## zincblende GeSi, Rh_Ge, ordered structure, neutral charge state with 1 unpaired electron, defect concentration 1×10²⁰ cm⁻³
PBEsol (partly with r2SCAN force constants) + T-matrix and Boltzmann transport results
remark: the same calculation in r2SCAN missed its lab check; leaves out scattering by the defect's spin or reorientation; rough, as its electronic state depends on the k-points; the real, disordered material conducts heat much less well
phononic thermal conductivity kph at 200 K: 41.8 W/(m·K)
phononic thermal conductivity kph at 400 K: 26.4 W/(m·K)
phononic thermal conductivity kph at 600 K: 20.1 W/(m·K)

## β-Si3N4(0001) with 5.3 HF/nm² adsorbed on a surface initially bearing 6.0 F/nm² and 6.0 NH/nm², 1.50 nm² slab cell
rev-vdW-DF2//r2SCAN+rVV10 results
remark: a rebuilt layer, which a real surface needn't reach
vacuum level offset between the modified and unmodified surfaces (modified minus unmodified), referenced to the bulk-like region of the slab: -0.56 eV

## the transition state of the gas-phase protolysis AlH(CH3)2 + CH3CH2OH → AlH(CH3CH2O)(CH3) + CH4, singlet path
ωB97X-D3(BJ) results
forming H–C bond length: 1.48 angstrom
Mayer's bond order for the nascent hydrogen-carbon bond: 0.39

## otherwise clean 2×2-reconstructed GaAs(111)A, reaction AsH2C(CH3)3(g) + CH3* → AsHC(CH3)3* + CH4(g) (exchange with a surface group; the molecule's H atom bonds to the surface group's C atom, and the rest of the molecule stays on the surface) at a surface Ga atom, H on an adjacent As, 1.66 nm² surface cell
HSE06-D3(BJ)//r2SCAN+rVV10 results
remark: not checked against measurements
adsorption energy of the reactant before it reacts (negative values mean binding): -1.13 eV
reaction energy ΔE, separated reactants → separated products: -1.19 eV
reaction energy from separated reactants to adsorbed products, before desorption: -1.41 eV
desorption energy E_des (gaseous product): 0.22 eV

## elementary step CH3C(CH)O* → CH2C(CH)O* + H* at the Al/Ru-terminated (110) surface of RuAl
RPBE//rev-vdW-DF2 results
remark: not checked against measurements
reaction energy at infinite separation of the adsorbed species: 0.09 eV

## gaseous Y(NMe2)2(OH)⁻, doublet, anion of: bis(dimethylamido)(hydroxo)yttrium
ωB97X-D3(BJ) results
zero-point vibrational energy: 4.689 eV

## In-Ga-Zn oxide (amorphous, 1:3:2 metal atomic ratio), O atom (bonded to 2 In and 1 Zn; 1.90 Å from the defect) at interstitial H (charge +1; as a hydroxyl; nearest metals Zn at 2.5 Å, Zn at 2.5 Å, In at 2.6 Å, In at 2.7 Å and In at 2.8 Å)
LAK on r2SCAN geometries results
remark: such values missed their lab check; a learned potential made the glass
NQCC C_Q for ¹⁷O: 3.56 MHz

## In-Ga-Zn oxide (amorphous, 2:3:1 metal atomic ratio), O atom (bonded to 1 In and 2 Ga at 1.82 to 2.18 Å), quenched sample no. 6, free of defects
r²SCAN results
remark: such values missed their lab check; a learned potential made the glass
NQCC C_Q for ¹⁷O: 3.74 MHz
quadrupolar asymmetry: 0.42

## a-Ga-Zn-O (cation ratio Ga:Zn = 1:2), Zn atom (bonded to 4 O; 3.84 Å from the defect) at an O vacancy holding two H (charge 0; as two H on metals; the missing O was bonded to 1 Ga and 3 Zn; nearest metals Ga at 1.7 Å, Zn at 2.2 Å, Zn at 2.4 Å, Zn at 2.5 Å and Zn at 3.3 Å)
LAK on r2SCAN geometries results
remark: such values missed their lab check; a learned potential made the glass; includes a lasting rearrangement of the glass
zinc-67 quadrupolar coupling C_Q: 22.8 MHz

## HfZrO4 (Pc), F on O's site next to Sc on Hf's site, polar orthorhombic phase, Hf and Zr in alternate (001) planes, charge -1, spin 1/2, on the O site with 2 Hf and 1 Zr at a mean 2.11 Å, about C1 symmetry, nucleus: Zr with 7 O at 2.02 to 2.30 Å, 3.52 Å from the atom with the most spin
DD-PBE0 on HSE06 geometries results
net spin within the atom's Voronoi cell: 0.006 electrons

## reaction W((CH3)3CN)2(N(CH3)2)2* → W((CH3)3CN)2(N(CH3)2)* + N(CH3)2* on Si-terminated tetragonal WSi2(112)
harmonic transition-state theory on rev-vdW-DF2 results
remark: this method missed its lab check on barriers; the saddle has no imaginary mode on a rigid slab; the surface itself rearranges; the barrier may be too low, as DFT didn't follow the whole path
log10(k1/s⁻¹), forward step, T = 200 °C: 9.9
log10(k1/s⁻¹), forward step, T = 300 °C: 10.5
log10(k1/s⁻¹), forward step, T = 400 °C: 10.9
log10(k_rev/s⁻¹) at 300 °C, per site at unit coverages: -1.2

## OH-terminated amorphous InGaZnO4 (6.9 OH nm⁻²), band of the Hf-Cl stretch of Cl bonded to Hf (one mode per cell) at the reacting site after the step O-H* + O-HfCl3* → (O)2HfCl2* + HCl (earlier: HfCl4 binds at O-H and loses Cl as HCl), 1.2 nm² per periodic cell
GGA-PBEsol results
remark: one small patch, and a learned potential made the glass; the product may have lower forms
average bond length for the stretching mode: 2.369 angstrom

## amorphous In-Ga-Zn oxide (In:Ga:Zn = 3:2:1), O atom (neighbours Ga at 1.85 Å (which has 4 O), In at 2.21 Å (5 O), In at 2.28 Å (6 O), In at 2.32 Å (6 O)), defect-free, quenched sample 2, 1 eV broadening, energy scale calibrated to ZnO's measured peak
r2SCAN with half a core hole results
remark: such values missed their lab check; a learned potential made the glass
O K-edge onset energy (σ = 0.25 Mb): 532.21 eV
spectral centroid Ec of the oxygen K-edge absorption in the range 528 to 548 eV: 538.56 eV
photon energy of the 1st of 2 absorption maxima at the oxygen K edge: 534.3 eV
energy of the 2nd of 2 peaks in the O K-edge XANES: 536.3 eV

## CH3N(CH2)CH3* → CH3N(CH2)CH2* + H* on the Al-terminated Ni2Al3(10-11) surface
rev-vdW-DF2 results
remark: this method missed its lab check
forward activation barrier from the adsorbed reactant: 1.38 eV

## hexagonal La2O3 (P-3m1), Hf on La's site next to Y on La's site, charge 0, spin 1/2, about C1 symmetry, nucleus: La with 7 O at 2.37 to 3.14 Å, with the most spin
PBEsol on HSE06 geometries results
net spin within the atom's Voronoi cell: 0.127 electrons

## the reaction HfH(NH2)Cl2* → HfH(NH2)Cl* + Cl* on Hf/N-terminated HfN(100)
harmonic transition-state theory on r2SCAN+rVV10//rev-vdW-DF2 results
remark: the same calculation in rev-vdW-DF2 missed its lab check on barriers
log10(k1/s⁻¹), forward step, T = 200 °C: 3.2
log10(k1/s⁻¹), forward step, T = 300 °C: 4.9
log10(k1/s⁻¹), forward step, T = 400 °C: 6.1
log10(k_rev/s⁻¹) at 300 °C, per site at unit coverages: 9.8

## hydroxylated (101) face of α-cristobalite SiO2 with 4.9 OH nm⁻² present as single silanols, band of the Si-O stretch of OH bonded to Hf and Si (one mode per cell) at the reacting site after the step O-H* + HfI4 → O-HfI3* + HI, 1.6 nm² per periodic cell
HSE06-D3(BJ) results
remark: such values missed their lab check in r2SCAN+rVV10; the product may have lower forms; less sure, as it couples to atoms that were held
harmonic normal-mode frequency: 825 cm⁻¹

## Sb-doped anatase TiO2 (I41/amd) with 3.12% of the Ti sites substituted (9.1×10²⁰ cm⁻³), neutral dopants on a regular lattice, r2SCAN cell of the dopant-free crystal, SOC off
TASK on r2SCAN geometries results
remark: not checked against measurements
scattering potential of the dopant for conduction electrons (product of cell volume and r.m.s. matrix element, wave vector change 0.66 Å⁻¹, 0.12 eV from the band edge): 36 eV Å³

## monoclinic HfO2 (P21/c), Ba_Hf–F_O, 3-coordinate O site, mean O–Hf bond length 2.08 Å, spin-only moments 1 μB (charge 0) and 0 μB (charge -1)
HSE results
remark: one charge is never the lowest (negative U); the host also self-traps holes; from an extrapolated curve; such barriers missed their lab check, and real ones can be far lower
classical barrier to hole trapping by the defect in charge state -1, from configuration-coordinate curves: 0.01 eV

## a single Co adatom on one layer of pseudomorphic Ru on Ta(110)
GGA-PBEsol results
remark: not checked against measurements; it's partly embedded in the top layer; functionals disagree on its spin; the clean slab's structure differs between functionals; the added element's arrangement is assumed
surface exchange barrier: 0.634 eV

## amorphous Ga-Zn oxide (Ga:Zn = 2:1), O atom (of a hydroxyl; neighbours Ga at 1.90 Å (which has 3 O), Zn at 1.95 Å (4 O); H at 0.988 Å; 0.99 Å from the defect) at interstitial H (charge -1; as a hydroxyl; nearest metals Ga at 2.3 Å, Zn at 2.5 Å, Ga at 2.7 Å, Zn at 2.8 Å and Ga at 2.9 Å)
r²SCAN results
remark: not checked against measurements; a learned potential made the glass; metals trap two of the electrons; without the cell's charged background, about 0.2 eV higher per unit of positive charge; with the core hole its sign may differ
initial-state O 1s core-level binding energy shift relative to the O average in the defect-free film: 0.05 eV
initial-state chemical shift of the O 1s XPS binding energy from the same atom's defect-free value: 0.62 eV

## wurtzite AlN (P63mc), Ti on Al's site next to interstitial H, net spin 0 μB at charge +2 and 1 μB at charge +1, in a metastable form at charge +1
HSE results
remark: one charge is never the lowest (negative U); the pair isn't bound at some charges; such energies were too low in their lab check
photon energy of vertical emission on electron capture at charge +2, if radiative: 1.68 eV
optical ionization energy (vertical) for electron detrapping from charge +1: 3.42 eV
vertical emission energy for radiative hole capture at charge state +1: 2.17 eV
vertical photoionization energy for hole emission from charge state +2: 3.91 eV

## Ge(001)-2×1 surface without adsorbates, band of the bend of SiH bonded to two Cl and Ge (the lower in wavenumber of 2 such; one mode per cell) at the reacting site after the step SiH2Cl2(g) → SiHCl2* + H* (at the two atoms of one dimer (bare Ge and bare Ge)), 2.6 nm² per periodic cell
rev-vdW-DF2 results
remark: not checked against measurements; the product may have lower forms
IR intensity per cell with the field normal to the surface: 70 km/mol

## interstitial Zr inside the layer in free-standing monolayer ZrNCl (β)
HSE results
remark: the same atoms are lower as another defect; a charge is only barely stable; such values missed their lab check
(+/0) level relative to the valence band maximum: 1.92 eV
(+/0) level's depth below the conduction band minimum: 0.97 eV
defect level ε(+1/0) with respect to the vacuum level: -5.51 eV